* otherwise H-covered Si(110), reaction SiH3Cl(g) → SiH3* + Cl* (dissociative adsorption) at two top atoms that face each other across a trough (bare Si and bare Si), 1.25 nm² cell: r²SCAN+rVV10 (remark: this method missed its lab check on barriers) barrier height referenced to the adsorbed state 0.42 eV, TS energy vs. separated reactants 0.17 eV, barrier for the reverse reaction 2.51 eV, Ea,overall (largest energy increase from any state to a later one) 0.42 eV
* bare monoclinic WO3(001), etch step SF6(g) → F (on 1 W) + SF5 (on 1 O) (SF6 breaking its S-F bond), 1.08 nm² cell: r²SCAN+rVV10 (remark: not checked against measurements; a lower path may exist) E(TS) − E(adsorbed state) 2.54 eV, ETS relative to the separated reactants 2.06 eV, reverse activation barrier, Ea,rev 2.45 eV, Ea,overall (largest rise from any state to a later one) 2.54 eV
* silanol-terminated SiO₂(101) in the α-cristobalite structure, αOH = 4.9 OH/nm² (single silanols only), reaction O-VOCl2* + NH3 → O-VOCl(NH2)* + HCl (co-reactant's ligand exchange; following O-H* + VOCl3 → O-VOCl2* + HCl; the grafted V is bonded to one O of the surface), surface cell area 1.63 nm²: RPBE//r²SCAN+rVV10 (remark: r2SCAN+rVV10 missed its lab check on barriers) barrier height referenced to the adsorbed state 1.28 eV, TS energy vs. separated reactants 0.96 eV, reverse activation energy from the adsorbed products 0.38 eV, overall kinetic barrier for reaction and desorption (largest cumulative climb between any state and a later one) 1.28 eV
* adsorbate-free (11̄02) surface of alpha-phase Al₂O₃, etch step *Al + *OH + HF(g) → *Al-F + H2O(g) (HF turning OH into H2O; once the site has reacted with 1 HF), 1.22 nm² supercell: r²SCAN+rVV10 (remark: not checked against measurements; a lower path may exist) E_act (adsorbed reactants → TS) 1.09 eV, ETS (relative to separated reactants) -0.45 eV, reverse activation energy relative to the adsorbed products 0.23 eV
* ScF3(100) at its fivefold site, ligand transfer F* + AlCl(CH3)2 → CH3* + AlFCl(CH3), which hands CH3 to a top Sc atom (originally bonded to 5 F; already with 1 CH3 in place of as many F), 1.62 nm² cell: ωB97M-V//r²SCAN+rVV10 (remark: r2SCAN+rVV10 missed its lab check on barriers; a higher saddle may lie on the way; a lower path may exist; other bonds change too) E(TS) − E(adsorbed state) 2.16 eV, ETS relative to the separated reactants -0.20 eV, reverse activation energy from the adsorbed products 0.21 eV
* pristine In₀.₅Ga₀.₅As(110) surface, etch step *InCl2 + Cl2(g) → *InCl2-Cl + Cl (on 1 As and 1 In), where Cl is shared with In (Cl2 splitting its Cl-Cl bond; once the site has reacted with 2 Cl2), surface unit cell of 1.46 nm²: RPBE//r²SCAN+rVV10 (remark: not checked against measurements; a barrierless path may exist; a lower path may exist; a surface atom is also pulled from its site; the alloy is an ordered stand-in; the saddle may be that of another motion) ΔE‡ from an intermediate 0.34 eV, ETS relative to the separated reactants 0.25 eV, Ea,overall (largest rise from any state to a later one) 0.34 eV
* Si0.5Ge0.5(100)-(2×1), with one Cl on each dimer atom, etch step (*Ge)GeCl3 + HCl(g) → *GeH + GeCl4(g) (HCl breaking the last Ge-Ge back bond; once the site has reacted with 2 Cl2), at the Ge that starts bonded to Cl at 2.17, Cl at 2.17, Cl at 2.18 and Ge at 2.57 Å, whose 2.57 Å bond breaks, 1.22 nm² cell: rev-vdW-DF2//r²SCAN+rVV10 (remark: r2SCAN+rVV10 missed its lab check on barriers; includes the strain of a crowded layer; one random arrangement of the alloy) E_act (adsorbed reactants → TS) 0.62 eV, ETS (relative to separated reactants) 0.42 eV, overall barrier height (greatest energy of any state above any preceding one, desorption steps included) 0.62 eV
* surface-fluorinated bixbyite In₂O₃(111) (F coverage: 3.4 atoms/nm²), ligand transfer F* + AlH(CH3)2 → H* + AlF(CH3)2, which hands H to a top In atom (originally bonded to 3 O and 3 F), surface unit cell of 1.78 nm²: rev-vdW-DF2//r²SCAN+rVV10 (remark: r2SCAN+rVV10 missed its lab check on barriers; a higher saddle may lie on the way; a lower path may exist; the barrier may be largely the molecule's release from another site; the reagent may bind far more strongly at the surface's O) E(TS) − E(adsorbed state) 1.05 eV, overall barrier height with desorption, max(Ej − Ei) for state j after state i 1.70 eV
* Cl-covered Ge(001)-2×1, reaction BH3(g) + Cl* → BH2* + HCl(g) (exchange with a surface group; the two bonds swap partners) at a surface Sn atom next to Ge, surface cell area 2.56 nm²: r²SCAN+rVV10 (remark: not checked against measurements; the saddle covers only part of the step) barrier height referenced to the adsorbed state 0.79 eV, TS energy vs. separated reactants 0.19 eV, overall kinetic barrier for reaction and desorption (largest cumulative climb between any state and a later one) 0.84 eV
* germanium (100) surface in the 2×1 reconstruction with one bromine atom at each end of every dimer, etch step (*Ge)2GeBr2 + HCl(g) → (*Ge)GeBr2Cl + *GeH (HCl breaking the Ge-Ge back bond; once the site has reacted with 1 Br2), 1.28 nm² supercell: RPBE//r²SCAN+rVV10 (remark: r2SCAN+rVV10 missed its lab check on barriers; includes the strain of a crowded layer; one ligand starts as a bridge to another atom; other bonds change too) kinetic barrier relative to an intermediate state 2.62 eV, ETS (relative to separated reactants) 1.14 eV, reverse activation barrier 0.64 eV, overall activation barrier ΔE‡ (largest uphill difference between any state and a subsequent one) 2.62 eV
* TeO₂ in the amorphous state, reaction Te-O + NH3 → Te-NH2 + H-O of one molecule with one Te-O bond, 3-bond average, typical sites: r²SCAN+rVV10 (remark: barely checked against measurements; a learned potential made the glass; probably about 0.2 eV too low, to judge by coupled cluster on molecules; many such bonds gave no path; at some sites the attacked bond doesn't fully break; at some sites a higher saddle may lie on the way; at some sites it includes the molecule's move from another atom, where it may react more easily) reaction barrier measured from the molecule's most stable state beside the bond 1.78 eV
* diamond(100)-(2×1), with one H on each dimer atom, etch step (*C)2(*CH)CH + H2O(g) → (*C)(*CH)CH(OH) + *CH (H2O breaking the C-C back bond), 1.01 nm² cell: rev-vdW-DF2//r²SCAN+rVV10 (remark: r2SCAN+rVV10 missed its lab check on barriers) E_act (adsorbed reactants → TS) 4.93 eV, ETS (relative to separated reactants) 4.83 eV, reverse activation barrier 1.33 eV, overall activation barrier ΔE‡ (largest uphill difference between any state and a subsequent one) 4.93 eV
* ZrF₄(1̄11) in the β phase, ligand transfer F* + Ga(CH3)3 → CH3* + GaF(CH3)2, which hands CH3 to a top Zr atom (originally bonded to 6 F), surface unit cell of 1.80 nm²: HSE06-D3(BJ)//r²SCAN+rVV10 (remark: r2SCAN+rVV10 missed its lab check on barriers; a higher saddle may lie on the way; a lower path may exist) E(TS) − E(adsorbed state) 0.57 eV, ETS relative to the separated reactants -0.08 eV, reverse activation energy from the adsorbed products 0.44 eV
* β-Si₃N₄(0001) with surface densities of 6.0 NH₂/nm² and 6.0 NH/nm², etch step (*N)2(*NH)SiF + HF(g) → (*N)(*NH)SiF2 + *NH (HF breaking the Si-N back bond (to *N)), surface unit cell of 1.50 nm²: HSE06-D3(BJ)//r²SCAN+rVV10 (remark: r2SCAN+rVV10 missed its lab check on barriers) E(TS) − E(adsorbed state) 1.41 eV, ETS relative to the separated reactants 0.69 eV, reverse activation barrier, Ea,rev 0.49 eV
* GeSe in the amorphous state, reaction Ge-Ge + CH3OH → Ge-OCH3 + H-Ge of one molecule with one Ge-Ge bond, for a typical Ge–Ge bond of 2.72 Å, with 2 Se and 1 Ge neighbors on the attacked atom and 2 Se and 2 Ge on the leaving atom, whose other bonds make angles of 114°, 115° and 127° with this bond: r²SCAN on r²SCAN+rVV10 geometries (remark: barely checked against measurements; a learned potential made the glass; probably about 0.2 eV too low, to judge by coupled cluster on molecules) reaction barrier measured from the molecule's most stable state beside the bond 1.31 eV
* ZnF₂ (110) surface, ligand transfer F* + AlCl(CH3)2 → Cl* + AlF(CH3)2, which hands Cl to a top Zn atom (originally bonded to 5 F; already with 1 Cl in place of as many F), surface unit cell of 1.65 nm²: HSE06-D3(BJ)//r²SCAN+rVV10 (remark: r2SCAN+rVV10 missed its lab check on barriers; a higher saddle may lie on the way; a lower path may exist; other bonds change too) transition-state energy relative to the initial state of the path 0.42 eV, ETS relative to the separated reactants -1.64 eV, reverse activation energy from the adsorbed products 0.04 eV
* clean AlN(101̄0), etch step *AlCl + Cl2(g) → *AlCl-Cl + Cl (on 1 Al), where Cl is shared with Al (Cl2 splitting its Cl-Cl bond; once the site has reacted with 1 Cl2), 0.93 nm² supercell: rev-vdW-DF2//r²SCAN+rVV10 (remark: not checked against measurements; a higher saddle may lie on the way; a lower path may exist; a spin crossing wasn't calculated; the saddle covers only a later part of the step) activation energy barrier with the start of the path taken as zero 0.05 eV, ETS (relative to separated reactants) -2.65 eV
* Si₃₂C₁₆O₄₈H₃₂ model of organosilicate glass (SiCOH) in which one bridge in four is CH₂, reaction Si-C + H2S → Si-SH + H-C of one molecule with one Si-C bond, for the bond with the lowest-energy transition state found: PBE0-D3(BJ) on r²SCAN+rVV10 geometries (remark: barely checked against measurements; the glass is a bond-switching model; probably about 0.2 eV too low, to judge by coupled cluster on molecules) reaction barrier measured from the molecule's most stable state beside the bond 2.40 eV
* InGaZnO₄ in the amorphous state, reaction Ga-O + CH3OH → Ga-OCH3 + H-O of one molecule with one Ga-O bond, for one 1.91 Å Ga–O bond chosen for a low-energy transition state, attacked Ga bonded to 5 O, leaving O bonded to 2 Ga and 1 In at 104° and 105° to that bond: rev-vdW-DF2 on r²SCAN+rVV10 geometries (remark: barely checked against measurements; a learned potential made the glass; other bonds change too; probably about 0.2 eV too low, to judge by coupled cluster on molecules; the search is unsure in glasses with a metal; includes the molecule's move from another atom, where it may react more easily) reaction barrier measured from the molecule's most stable state beside the bond 0.15 eV
* Ga₂O₃ in the amorphous state, reaction Ga-O + NH3 → Ga-NH2 + H-O of one molecule with one Ga-O bond, one bond selected for low TS and product energies, r = 1.79 Å, CN(attacked Ga) = 4 O, CN(leaving O) = 2 Ga, angle at the leaving atom 103°: rev-vdW-DF2 on r²SCAN+rVV10 geometries (remark: barely checked against measurements; a learned potential made the glass; other bonds change too; probably about 0.2 eV too low, to judge by coupled cluster on molecules; the search is unsure in glasses with a metal; the attacked bond doesn't fully break) reaction barrier measured from the molecule's most stable state beside the bond 0.91 eV
* bare Ta(110), etch step CF4(g) → CF (on 3 Ta) + 3 F (each on 3 Ta) (CF4 breaking its C-F bond), 1.23 nm² cell: r²SCAN+rVV10 (remark: not checked against measurements) E(TS) − E(adsorbed state) 0.89 eV, ETS relative to the separated reactants 0.72 eV, reverse activation barrier, Ea,rev 8.39 eV, Ea,overall (largest rise from any state to a later one) 0.89 eV
* clean GaN(10-10), reaction NH3(g) → NH2* + H* (dissociative adsorption; NH2 goes to the Ga atom and H to the N atom) at two top atoms that face each other across a trough (bare Ga and bare N), 1.32 nm² cell: rev-vdW-DF2//r²SCAN+rVV10 (remark: r2SCAN+rVV10 missed its lab check on barriers) barrier height referenced to the adsorbed state 0.19 eV, TS energy vs. separated reactants -1.33 eV, barrier for the reverse reaction 0.20 eV
* bare Cu2O(111), etch step CH2F2(g) → CH2F (on 1 Cu) + F (on 1 Cu), with the surface's Cu-Cu and Cu-Cu formed (CH2F2 breaking its C-F bond), 1.24 nm² cell: rev-vdW-DF2//r²SCAN+rVV10 (remark: not checked against measurements; a higher saddle may lie on the way; the saddle covers only a later part of the step; the surface is metastable, as it has a lower form) E_act (adsorbed reactants → TS) 1.20 eV, ETS (relative to separated reactants) 0.90 eV, overall activation barrier ΔE‡ (largest uphill difference between any state and a subsequent one) 1.20 eV
* clean AlAs(001)-c(4×4)β, reaction PH2C(CH3)3(g) → PHC(CH3)3* + H* (dissociative adsorption) at the two atoms of one dimer (bare As and bare As), the dimer is the middle one of its block, 1.28 nm² cell: rev-vdW-DF2//r²SCAN+rVV10 (remark: r2SCAN+rVV10 missed its lab check on barriers) E_act (adsorbed reactants → TS) 1.77 eV, energy of the transition state with respect to the infinitely separated reactants 1.36 eV, overall ΔE‡ (greatest rise from any state to any that follows it) 1.77 eV